{"formula": "KNa4CuO2Se", "sg": "P4/mmm, no. 123", "xc": "evGW0@r2SCAN", "theoretical smallest direct gap [eV]": 3.652}
{"formula": "CsBi2F7", "sg": "Cmmm, no. 65", "case": "+1.5% strain applied along the [001] axis", "xc": "r2SCAN+D4", "theoretical smallest direct gap [eV]": 4.055}
{"formula": "Ba2MgB2O6", "sg": "R-3m, no. 166", "xc": "HISS", "theoretical smallest direct gap [eV]": 7.609}
{"formula": "SrAg2Te2", "sg": "I4/mmm, no. 139", "xc": "revTPSS", "theoretical smallest direct gap [eV]": 0.631}
{"formula": "CuGa3As2Te2", "sg": "P-4m2, no. 115", "case": "+1% isotropic strain within the (110) plane", "xc": "HISS", "theoretical smallest direct gap [eV]": 1.216, "energy relative to the unstrained cell [meV/atom]": 1.558, "mean in-plane stress, positive in tension [GPa]": 1.009}
{"formula": "AuC2N3", "sg": "Cmcm, no. 63", "xc": "HSE06+D3", "theoretical smallest direct gap [eV]": 3.796}
{"formula": "Sr2MgSb2", "sg": "Cmc21, no. 36", "case": "uniaxial [001] strain of -2.4%, laterally clamped", "xc": "DFT-HSE06", "theoretical smallest direct gap [eV]": 1.548, "energy relative to the unstrained cell [meV/atom]": 2.339, "uniaxial stress, positive in tension [GPa]": -0.907}
{"formula": "B5PAsSb3", "sg": "R3m, no. 160", "case": "-1.5% isotropic strain within the (10-10) plane", "xc": "B3LYP", "theoretical smallest direct gap [eV]": 2.226}
{"formula": "ZnGa2SnN4", "sg": "I-42m", "xc": "SCAN+rVV10", "theoretical smallest direct gap [eV]": 0.989}
{"formula": "CuAgB2S2Se2", "sg": "C2, no. 5", "case": "-0.8% isotropic strain within the (010) plane", "xc": "HISS", "theoretical smallest direct gap [eV]": 3.290}
{"formula": "AuAgCl6", "sg": "R-3, no. 148", "case": "-1% isotropic strain within the (0001) plane", "xc": "DD-PBE0", "remark": "doubtful: the step to a band edge, which was taken from another method's bands, may not hold here", "theoretical smallest direct gap [eV]": 1.339}
{"formula": "Zn4SSe3", "sg": "P3m1, no. 156", "case": "-1.5% isotropic strain within the (0001) plane", "xc": "optB86b-vdW", "theoretical smallest direct gap [eV]": 1.249}
{"formula": "Mg2AlTaO6", "sg": "Fm-3m, no. 225", "xc": "HSEsol", "theoretical smallest direct gap [eV]": 3.042}
{"formula": "GaHI", "sg": "Immm", "xc": "evGW0@PBEsol", "theoretical smallest direct gap [eV]": 3.162}
{"formula": "Be3Cd2Zn2Te7", "sg": "R3m, no. 160", "xc": "DFT-PBEsol", "theoretical smallest direct gap [eV]": 1.298}
{"formula": "silver metagermanate (Ag2GeO3)", "sg": "Cc, no. 9", "xc": "PBE0", "theoretical smallest direct gap [eV]": 2.714}
{"formula": "cobalt(III) bromide (CoBr3)", "sg": "C2/m, no. 12", "case": "using the IrBr3 cell parameters", "xc": "DFT-HSE06", "theoretical smallest direct gap [eV]": 2.635}
{"formula": "Cd6HfO8", "sg": "Fm-3m, no. 225", "xc": "DFT-HSE06", "theoretical smallest direct gap [eV]": 1.559, "hole mass (harmonic mean over directions) [m_e]": 0.810, "shear modulus (Hill average) [GPa]": 47.11, "Young's modulus (Hill average) [GPa]": 125.7, "elastic constant C11 [GPa]": 179.7, "elastic constant C12 [GPa]": 99.62}
{"formula": "Mg2Zn3S4Te", "sg": "R3m, no. 160", "case": "-0.75% isotropic strain within the (0001) plane", "xc": "DFT-HSE06", "theoretical smallest direct gap [eV]": 1.107, "energy relative to the unstrained cell [meV/atom]": 0.952, "mean in-plane stress, positive in tension [GPa]": -0.900}
{"formula": "Cs2LiTlCl6", "sg": "Fm-3m, no. 225", "case": "+1% isotropic strain within the (001) plane", "xc": "HISS", "theoretical smallest direct gap [eV]": 3.405}
{"formula": "Be3Zn3S5Se", "sg": "P3m1, no. 156", "case": "+2% isotropic strain within the (0001) plane", "xc": "B1WC", "theoretical smallest direct gap [eV]": 3.361}
{"formula": "t-hafnia", "case": "+2.4% isotropic strain within the (100) plane", "xc": "revTPSS", "theoretical smallest direct gap [eV]": 4.643, "expt.": "unstrained HfO2 (phase not stated): smallest direct gap = 5.9 eV"}
{"formula": "KAuSi2", "sg": "P4/mmm", "xc": "optPBE-vdW", "theoretical smallest direct gap [eV]": 0.354}
{"formula": "HgZn3Se2Te2", "sg": "Cm, no. 8", "xc": "DFT (LDA)", "theoretical smallest direct gap [eV]": 0.188}